At the LDA level, wurtzite Al0.75Sc0.25N alloyed with B at 8.33% of the cation sites (no applied stress, one SQS realization with cell contents Al32Sc12B4N48) shows a longitudinal sound velocity v_33^D of 9.08 km/s.
At the r2SCAN level, zinc- and zirconium-codoped wurtzite AlN, with 8.33% and 8.33% of cation sites occupied, respectively ((0001) film, 0% biaxial strain, one Al40Zn4Zr4N48 SQS) (remark: not checked against measurements) shows a longitudinal sound velocity v_33^D of 9.64 km/s.
According to r2SCAN+rVV10, calcium- and titanium-codoped wurtzite Al0.75Sc0.25N, with 8.33% and 8.33% of cation sites occupied, respectively (no applied stress, one SQS realization with cell contents Al28Sc12Ti4Ca4N48) has a longitudinal sound velocity v_33^D of 8.57 km/s.
According to r2SCAN+rVV10, wurtzite GaN with 33.3% Sc on the cation sublattice, the Sc atoms occupying only every other basal plane (Ga32Sc16N48 cell at its equilibrium lattice parameters) (remark: not checked against measurements) has a longitudinal sound velocity v_33^D of 7.37 km/s.
According to r2SCAN, sulfur-substituted ZnO in the wurtzite structure at an anion-site concentration of 2.08% (Zn48O47S cell at its equilibrium lattice parameters) (remark: not checked against measurements) has a longitudinal sound velocity v_33^D of 6.46 km/s.
According to LDA, wurtzite GaN with Zn on 16.7% of the cation sites and Sn on 16.7% of the cation sites (stress-free, one quasi-random Ga32Zn8Sn8N48 cell) (remark: not checked against measurements; the gap is narrow, which makes responses unsure) has a longitudinal sound velocity v_33^D of 7.44 km/s.
At the r2SCAN level, wurtzite GaN with Gd on 33.3% of the cation sites ((0001) film at -3% biaxial strain, one quasi-random Ga32Gd16N48 cell) (remark: not checked against measurements) shows a longitudinal sound velocity v_33^D of 6.15 km/s.
At the PBEsol level, wurtzite Al0.67Sc0.33N with Gd on 2.08% of the cation sites (stress-free, one quasi-random Al31Sc16GdN48 cell) shows a longitudinal sound velocity v_33^D of 8.24 km/s.